Computed values

Crystal & Symmetry & System & Method & Result \\
\hline
ScZrSnN & P-6m2 & - & r²SCAN & volume 17.0 Å³ per atom \\
Ca$_{2}$LaTaO$_{6}$ & C2/m & +1.12% shear, axes [100] and [010] & GGA-PBEsol & energy relative to the unstrained cell 0.110 meV/atom; shear stress 0.223 GPa \\